## amorphous Ga-Zn oxide (Ga:Zn = 1:5), Ga atom (neighbours O at 1.81, 1.83 and 1.86 Å; H at 1.64 Å; nearest metal Zn at 2.88 Å; 1.64 Å from the defect) at an O vacancy holding two H (charge +2; as one H on metal and a hydroxyl; the missing O was bonded to 1 Ga and 3 Zn; nearest metals Ga at 1.7 Å, Zn at 2.1 Å, Zn at 2.1 Å, Zn at 2.3 Å and Zn at 3.4 Å)
HSE06 ΔSCF on r2SCAN geometries results
remark: not checked against measurements; a learned potential made the glass; without the cell's charged background, about 0.2 eV higher per unit of positive charge
XPS chemical shift ΔE$_b$ of the Ga 2p level relative to its mean in the defect-free film: 0.14 eV

## amorphous In-Ga oxide (In:Ga = 1:5), Ga atom (neighbours O at 1.81, 1.82, 1.86 and 1.92 Å; nearest metal Ga at 2.76 Å; 2.17 Å from the defect) at an O vacancy (charge +2; the missing O was bonded to 1 In and 2 Ga; nearest metals Ga at 2.2 Å, In at 2.3 Å, Ga at 2.7 Å, Ga at 2.9 Å and Ga at 3.3 Å)
LAK ΔSCF on r2SCAN geometries results
remark: not checked against measurements; a learned potential made the glass; without the cell's charged background, about 0.2 eV higher per unit of positive charge
XPS chemical shift ΔE$_b$ of the Ga 2p level relative to its mean in the defect-free film: 0.55 eV

## Al$_2$O$_3$-covered, gallium-terminated GaAs(001), Ga atom (bonded to 1 O at 1.82 Å and 2 As at 2.37 to 2.38 Å; 0.0 Å from the defect's centre; 0.9 Å into the GaAs from the interface) at a Ga dangling bond (backed by two As and one O) (charge +1; 0.9 Å into the GaAs from the interface) in a stack
HSE06 ΔSCF results
remark: atoms' shifts narrowly missed their lab check; one small model of the interface
Ga 2p BE shift (reference: mean line position inside defect-free GaAs): 1.22 eV

## gallium zinc oxide (amorphous, 2 Ga per 1 Zn), Ga atom (with a share of the trapped electrons; neighbours O at 1.87, 1.89 and 1.90 Å; nearest metal Ga at 2.63 Å; 1.45 Å from the defect) at an O vacancy (charge 0; the missing O was bonded to 3 Ga; nearest metals Ga at 1.4 Å, Ga at 1.6 Å, Ga at 2.0 Å, Zn at 3.4 Å and Ga at 3.5 Å)
r2SCAN ΔSCF results
remark: not checked against measurements; a learned potential made the glass
XPS chemical shift ΔE$_b$ of the Ga 2p level relative to its mean in the defect-free film: -0.46 eV

## gallium zinc oxide (amorphous, 5 Ga per 1 Zn), Ga atom (with a share of the trapped electrons; neighbours O at 1.83, 1.88 and 1.93 Å; nearest metal Ga at 2.45 Å; 1.48 Å from the defect) at an O vacancy with one H 2.1 Å away (charge -1; as H on metal; the missing O was bonded to 3 Ga; the metals nearest to the vacant site are Ga at 1.5 Å, Ga at 1.6 Å, Ga at 2.1 Å, Ga at 3.2 Å and Zn at 3.3 Å)
r2SCAN ΔSCF results
remark: not checked against measurements; a learned potential made the glass; metals trap two of the electrons; without the cell's charged background, about 0.2 eV higher per unit of positive charge
XPS chemical shift ΔE$_b$ of the Ga 2p level relative to its mean in the defect-free film: -0.50 eV

## amorphous In-Ga-Zn-O (In:Ga:Zn = 1:3:6), random atom, free of defects
LAK ΔSCF on r2SCAN geometries results
remark: not checked against measurements; a learned potential made the glass
Ga 2p ⟨ΔE$_b$⟩ over 16 sites (zero at the mean Ga binding energy of the film without defects): 0.00 eV
shift in Ga 2p core-electron binding energy (ΔCEBE) from the Ga average of the film without defects, minimum of 16 sites: -0.36 eV
Ga 2p core-level binding energy shift relative to the Ga average in the defect-free film (maximum over 16 sites): 0.41 eV
dispersion (1 s.d.) of gallium 2p core-level shifts among 16 sites: 0.22 eV
Ga 2p core-level shift (CLS) averaged over the 13 sites with 4 O as bonded neighbours and referenced to the mean Ga binding energy in the defect-free film: 0.03 eV
Ga 2p core-level shift (CLS) averaged over the 3 sites with 5 O as bonded neighbours and referenced to the mean Ga binding energy in the defect-free film: -0.15 eV

## amorphous In-Ga-Zn-O (In:Ga:Zn = 1:3:2), Ga atom (neighbours O at 1.86, 1.89 and 1.94 Å; H at 1.57 Å; nearest metal Ga at 2.78 Å; 1.57 Å from the defect) at an O vacancy holding one H (charge +1; as H on metal; the missing O was bonded to 2 Ga and 1 Zn; nearest metals Ga at 1.8 Å, Zn at 2.0 Å, Ga at 2.8 Å, Zn at 3.3 Å and Ga at 3.5 Å)
HSE06 ΔSCF on r2SCAN geometries results
remark: not checked against measurements; a learned potential made the glass; includes a lasting rearrangement of the glass; without the cell's charged background, about 0.2 eV higher per unit of positive charge
XPS chemical shift ΔE$_b$ of the Ga 2p level relative to its mean in the defect-free film: 0.28 eV

## epitaxial Al$_{0.25}$Ga$_{0.75}$N constrained to the in-plane lattice of its GaN(0001) substrate, Ga atom (bonded to 3 N at 1.88 to 1.89 Å and 1 F at 2.19 Å; bonded to the added F; 0.9 Å into the GaN from the interface at the Ga face (0001) of GaN) at an N vacancy with added F (charge +2; 1.6 Å into the GaN from the interface at the Ga face (0001) of GaN) in a stack
PBEsol ΔSCF on HSE06 geometries results
remark: atoms' shifts narrowly missed their lab check; one small model of the interface; the alloy is an ordered stand-in
Ga 2p BE shift vs. the same atom without the defect: 1.41 eV
initial-state contribution to the Ga 2p core-level shift relative to the same atom without the defect: 1.39 eV
final-state contribution to the Ga 2p core-level shift relative to the same atom without the defect: 0.02 eV

## amorphous Ga2O3, metal with a share of the trapped electrons at an O vacancy holding one H (charge -1; with two electrons trapped on metals)
HSE06 ΔSCF on r2SCAN geometries results
remark: not checked against measurements; a learned potential made the glass; without the cell's charged background, about 0.2 eV higher per unit of positive charge; some sites aren't minima in HSE06; some sites include a lasting rearrangement of the glass
average Ga 2p binding energy shift for 52 sites occupied by Ga, with respect to the Ga average in the defect-free film: -0.53 eV
Ga 2p BE shift vs. the defect-free film's Ga mean (lowest of 52 Ga sites): -1.44 eV
Ga 2p BE shift vs. the defect-free film's Ga mean (highest of 52 sites occupied by Ga): -0.02 eV
Ga 2p XPS binding energy shift from the gallium average of the defect-free film, mean of the 3 sites coordinated to 2 O and 1 H: -0.28 eV
Ga 2p core-level shift (CLS) averaged over the 37 sites with 3 O as bonded neighbours and referenced to the mean Ga binding energy in the defect-free film: -0.51 eV
Ga 2p XPS binding energy shift from the gallium average of the defect-free film, mean of the 4 sites coordinated to 3 O and 1 H: -0.68 eV

## gallium zinc oxide (amorphous, 1 Ga per 1 Zn), Ga atom (with a share of the trapped electrons; neighbours O at 1.87, 1.92 and 1.94 Å; nearest metal Ga at 2.46 Å; 4.96 Å from the defect) at interstitial H (charge -1; as a hydroxyl; nearest metals Zn at 2.4 Å, Zn at 2.5 Å, Ga at 2.6 Å, Ga at 2.8 Å and Zn at 3.0 Å)
r2SCAN ΔSCF results
remark: not checked against measurements; a learned potential made the glass; metals trap two of the electrons; includes a lasting rearrangement of the glass; without the cell's charged background, about 0.2 eV higher per unit of positive charge
XPS chemical shift ΔE$_b$ of the Ga 2p level relative to its mean in the defect-free film: -0.50 eV

## amorphous In-Ga-Zn-O (In:Ga:Zn = 2:3:1), Ga atom (neighbours O at 1.82, 1.89 and 1.91 Å; H at 1.57 Å; nearest metal In at 2.96 Å; 1.57 Å from the defect) at an O vacancy holding one H (charge -1; as H on metal; the missing O was bonded to 2 In, 1 Ga and 1 Zn; nearest metals In at 2.1 Å, Zn at 2.1 Å, Ga at 2.3 Å, In at 2.9 Å and Ga at 3.4 Å)
r2SCAN ΔSCF results
remark: not checked against measurements; a learned potential made the glass; it may ionize in a larger cell; metals trap two of the electrons, and in HSE06 such forms are almost never as stable as charge +1; without the cell's charged background, about 0.2 eV higher per unit of positive charge
XPS chemical shift ΔE$_b$ of the Ga 2p level relative to its mean in the defect-free film: -0.33 eV

## indium gallium oxide (amorphous, 2 In per 1 Ga), Ga atom (neighbours O at 1.89, 1.95, 1.97 and 1.98 Å; H at 1.65 Å; nearest metal Ga at 3.10 Å; 1.65 Å from the defect) at an O vacancy holding one H (charge +1; as H on metal; the missing O was bonded to 1 In and 2 Ga; nearest metals In at 1.6 Å, Ga at 1.9 Å, Ga at 3.2 Å, In at 3.2 Å and Ga at 3.3 Å)
LAK ΔSCF on r2SCAN geometries results
remark: not checked against measurements; a learned potential made the glass; includes a lasting rearrangement of the glass; without the cell's charged background, about 0.2 eV higher per unit of positive charge
XPS chemical shift ΔE$_b$ of the Ga 2p level relative to its mean in the defect-free film: -0.31 eV

## zinc-blende GaAs [F-43m], N on As's site next to S on As's site, charge +1, atom: Ga with 1 N at 2.03 Å, 2 As at 2.48 Å and 1 S at 2.62 Å, 2.0 Å from the defect
r2SCAN ΔSCF results
remark: such values missed their lab check, which had only other elements; one k-point can split like atoms by about 0.3 eV
Ga 2p core-level binding energy shift from the defect-free crystal: 0.92 eV
initial-state term of ΔE$_B$(Ga 2p) (defective minus perfect crystal): 0.73 eV
screening contribution to the Ga 2p binding-energy shift with respect to the pristine crystal: 0.19 eV

## zinc-blende GaP [F-43m], N on P's site next to Te on P's site, charge +1, atom: Ga with 1 N at 2.01 Å, 2 P at 2.38 Å and 1 Te at 2.67 Å, 2.0 Å from the defect
r2SCAN ΔSCF results
remark: such values missed their lab check, which had only other elements; one k-point can split like atoms by about 0.3 eV
Ga 2p core-level binding energy shift from the defect-free crystal: 0.76 eV
initial-state term of ΔE$_B$(Ga 2p) (defective minus perfect crystal): 0.65 eV
screening contribution to the Ga 2p binding-energy shift with respect to the pristine crystal: 0.11 eV

## amorphous In-Ga-Zn oxide (In:Ga:Zn = 1:4:1), Ga atom (neighbours O at 1.86, 1.96, 2.01 and 2.03 Å; H at 1.57 Å; nearest metal Ga at 2.90 Å; 1.57 Å from the defect) at an O vacancy with one H 2.6 Å away (charge -1; as H on metal; the missing O was bonded to 1 In and 2 Ga; the metals nearest to the vacant site are Ga at 1.4 Å, In at 1.9 Å, Ga at 2.1 Å, Zn at 3.1 Å and Ga at 3.4 Å)
r2SCAN ΔSCF results
remark: not checked against measurements; a learned potential made the glass; metals trap two of the electrons, and in HSE06 such forms are almost never as stable as charge +1; without the cell's charged background, about 0.2 eV higher per unit of positive charge
XPS chemical shift ΔE$_b$ of the Ga 2p level relative to its mean in the defect-free film: -0.74 eV